DFT results

r²SCAN+rVV10 gives P63/mmc Ta3AlC2(0001) on P63/mmc Ta2AlC(0001) a W_sep of 6.99 J/m2, a shortest distance across the interface of 2.99 angstrom and a contact potential Vc of -0.07 eV.
DFT-r2SCAN predicts that LaPt2/gallium arsenide (110) has a specific interface energy γi of 0.30 J/m2.
r²SCAN+rVV10 predicts that gallium(010) on a zirconia(001) (tetragonal zirconia type) substrate (remark: this method failed a lab check: a work of adhesion's change between two substrates) has a W_sep of 0.94 J/m2, a work of adhesion (lesser of the work of separation and twice the metal surface energy) of 0.94 J/m2 and an equilibrium contact angle of 107 deg.
HSE06+SOC predicts that the Al0.125Ga0.875P0.5Sb0.5–germanium heterointerface, (110) orientation, at the in-plane lattice constant of Ge (remark: this method failed a lab check: barrier for electrons) has a conduction band offset of Ge with respect to Al0.125Ga0.875P0.5Sb0.5 of -0.053 eV.
HSE06+SOC gives the Si0.1875Ge0.8125–Si0.34375Ge0.65625 heterointerface, (001) orientation, at the in-plane lattice constant of Si0.25Ge0.75 a conduction band offset of Si0.34375Ge0.65625 with respect to Si0.1875Ge0.8125 of -0.168 eV, a valence band offset of Si0.1875Ge0.8125 with respect to Si0.34375Ge0.65625 of 0.121 eV, a calculated bandgap of Si0.1875Ge0.8125 of 0.932 eV and a calculated bandgap of Si0.34375Ge0.65625 of 0.886 eV.
r²SCAN+rVV10 with HSE06 band edges predicts that the AlGaAs2(112) [zincblende (110)]/zinc tin phosphide (110) interface, lattice match 3 (remark: not checked against measurements) has a valence band offset of AlGaAs2 with respect to ZnSnP2 of 0.11 eV and a conduction band offset of AlGaAs2 with respect to ZnSnP2 of 0.14 eV.
DFT-r2SCAN gives scandium monosilicide/AlGaSb2(110) a specific interface energy γi of 0.66 J/m2.
a dielectric-dependent hybrid+SOC predicts that LaAlO3/Y0.5Bi0.5AlO3 on LaAlO3(001) (remark: this method failed a lab check: barrier for electrons) has a conduction band offset of Y0.5Bi0.5AlO3 with respect to LaAlO3 of -0.389 eV.